Calculated properties

| Compound | System | Functional | Remark | Result |
|---|---|---|---|---|
| first intermediate in the aqueous cleavage of the Ge-Ge bond of Ge(OGeH3)3-GeH3 (a cluster model of germanium under its native oxide) by F⁻ | 3 further explicit waters, etchant at 1 mol/L, associative path; at this point: adduct | ωB97M-V/SMD//B3LYP-D4 | - | Ge-Ge Wiberg bond order (bond to the leaving group) 0.89; intrinsic atomic orbital charge on the central Ge 1.33 e; intrinsic atomic orbital charge on the leaving Ge 0.23 e; Ge-F Wiberg bond order (new bond) 0.36 |
| first transition state in the aqueous cleavage of the Ge-Ge bond of Ge(GeH3)(OH)F-GeH3 (a cluster model of germanium) by HF2⁻ | 3 further explicit waters, etchant at 1 mol/L, associative path; at this point: Ge-F forms and 2 H transfers | ωB97M-V/SMD//B3LYP-D4 | the vibrations don't confirm a saddle | Ge-Ge Wiberg bond order (bond to the leaving group) 0.93; intrinsic atomic orbital charge on the central Ge 0.96 e; intrinsic atomic orbital charge on the leaving Ge 0.27 e; Ge-F Wiberg bond order (forming bond) 0.07 |
| the first transition state in the aqueous oxidation of the Ge-Ge bond of GeH(OH)2-GeH3 (a cluster model of germanium) by H2O2 with NH3 | 3 further explicit waters, etchant at 1 mol/L, its parts already together, multistep oxidation; at this point: Ge-O forms and H transfer | ωB97M-V/SMD//B3LYP-D4 | - | Ge-Ge Wiberg bond order (bond to the leaving group) 0.94; intrinsic atomic orbital charge on the central Ge 1.03 e; intrinsic atomic orbital charge on the leaving Ge 0.25 e; Ge-O Wiberg bond order (forming bond) 0.17 |
| intermediate in the aqueous cleavage of the Ge-Ge bond of GeH(GeH3)2-GeH3 (a cluster model of germanium) by acid hydrolysis with H3O⁺ | 3 further explicit waters, etchant at 1 mol/L, dissociative path; at this point: with the bond broken and nothing in its place | ωB97M-V/SMD//B3LYP-D4 | - | Ge-Ge Wiberg bond order (bond to the leaving group) 0.18; intrinsic atomic orbital charge on the central Ge 0.36 e; intrinsic atomic orbital charge on the leaving Ge 0.64 e |
| Ge(OH)F2-GeH3 (Ge cluster model), second transition state of Ge-Ge bond cleavage by OH⁻ in aqueous solution | 3 further explicit waters, etchant at 1 mol/L, associative path; at this point: Ge-Ge breaks | ωB97M-V/SMD//B3LYP-D4 | - | Ge-Ge Wiberg bond order (bond to the leaving group) 0.09; intrinsic atomic orbital charge on the central Ge 1.86 e; intrinsic atomic orbital charge on the leaving Ge -0.37 e |
| second transition state in the aqueous oxidation of the Ge-Ge bond of Ge(OH)3-GeH3 (a cluster model of germanium) by H2O2 with NH3 | 3 further explicit waters, etchant at 1 mol/L, its parts already together, multistep oxidation; at this point: Ge-O forms, Ge-Ge breaks, O-O breaks and 2 H transfers | ωB97M-V/SMD//B3LYP-D4 | probably too high, as this functional overestimates saddles with a long O-O bond | Ge-Ge Wiberg bond order (bond to the leaving group) 0.58; intrinsic atomic orbital charge on the central Ge 1.44 e; intrinsic atomic orbital charge on the leaving Ge 0.30 e |
| the first intermediate in the aqueous cleavage of the Ge-Ge bond of Ge(GeH3)(OH)2-GeH3 (a cluster model of germanium) by HF2⁻ | 4 further explicit waters, etchant at 1 mol/L, associative path; at this point: adduct | ωB97M-V/SMD//B3LYP-D4 | - | Ge-Ge Wiberg bond order (bond to the leaving group) 0.94; intrinsic atomic orbital charge on the central Ge 0.93 e; intrinsic atomic orbital charge on the leaving Ge 0.26 e; Ge-F Wiberg bond order (new bond) 0.30 |